First-principles data

We ran WC on Rb (space group I4/mmm) (remark: doubtful: it includes the strain energy of another functional's geometry) and found that its energy relative to the body-centred cubic (bcc) structure is 0.040 meV per atom. When fcc vanadium metal is calculated with MEAM (force field), the energy relative to the body-centred cubic (bcc) structure is 76.52 meV per atom. We ran RPA@r2SCAN on columbium (space group Fddd, no. 70) and found that its energy relative to the body-centred cubic (bcc) structure is 137.7 meV per atom.